Simulation summary

GGA-PBEsol run on Ba3Ga2Ge2 [Immm], -1.2% biaxial strain in the (001) plane finished: D(E) averaged from about 0.2 eV below to about 0.2 eV above EF = 0.487 states/eV per atom, ΔE vs. the undeformed cell = 2.209 meV/atom, half-trace of the in-plane stress tensor (compression negative) = -0.939 GPa
SevenNet-l3i5 (machine-learned potential) run on hexagonal Zr4InSiC2 [P-6m2] finished: average volume per atom = 18 Å³ per atom
B3LYP run on monoclinic C2H6Zn [P21/c] finished: calculated direct gap Eg,dir = 6.008 eV
r²SCAN run on Fe5Co2Pt [R3m], +4.5% biaxial strain in the (0001) plane finished: magnetization M = 2.4 Bohr magnetons per atom
MACE-MPA-0 (machine-learned potential) run on tetragonal InSbTe2 [P4/mmm] (remark: without LO-TO splitting) finished: highest-frequency Γ mode without LO–TO splitting = 94 1/cm
PET-OMat-S (machine-learned potential) run on tetragonal PbGeS2 [P4/mmm] finished: incompressibility = 63 GPa
GGA-PBEsol run on trigonal BaHfN2O8 [P-3m1] finished: electron band mass = 0.71 m_e
GLLB-SC run on WMoS3Te, sheet, +1.6% biaxial strain in its plane finished: harmonic mean of the directional hole effective masses = 1.992 m_e
HSE run on orthorhombic Ga2BN3 [Imm2], at 10 GPa finished: calculated VBM–CBM gap = 4.3 eV
PET-OMat-S (machine-learned potential) run on Cd2CoPtN [P4/mmm] finished: stiffness matrix element C11 = 144.3 GPa, stiffness matrix element C12 = 67.63 GPa, stiffness matrix element C13 = 90.75 GPa, stiffness matrix element C33 = 367.0 GPa, stiffness matrix element C44 = 25.90 GPa
HSE run on trigonal ScInPbI6 [P312] finished: calculated direct gap Eg,dir = 2.742 eV, harmonic mean of the directional hole effective masses = 1.207 m_e
GGA-PBEsol run on melilite-type Ba2CdGe2O7 finished: electron band mass = 0.37 m_e
DD-r2SCANH run on cubic ScAlBr6 [Fm-3m] finished: calculated VBM–CBM gap = 3.4 eV
HSE06+D3 run on hexagonal ordered InTe0.5Se0.5 [P-6m2] finished: lowest optical-branch frequency at the BZ center (negative for an imaginary mode) = 16.18 1/cm
MACE-MPA-0 (machine-learned potential) run on hexagonal Mo4CuGeC2 [P-6m2], using the Mo4AuGeC2 cell parameters finished: polycrystalline shear modulus in the Voigt-Reuss-Hill approximation = 66.52 GPa, Hill-averaged Young's modulus = 174.3 GPa, stiffness matrix element C11 = 252.5 GPa, stiffness matrix element C12 = 106.6 GPa, stiffness matrix element C13 = 115.8 GPa, stiffness matrix element C33 = 199.8 GPa
GGA-PBEsol run on orthorhombic Cd3MnS3Se [Amm2], -1% (001) biaxial strain finished: longest center-to-vertex distance in the S coordination polyhedron = 2.543 Å, out-of-plane strain ε⊥ for the (001) orientation = 1.471 %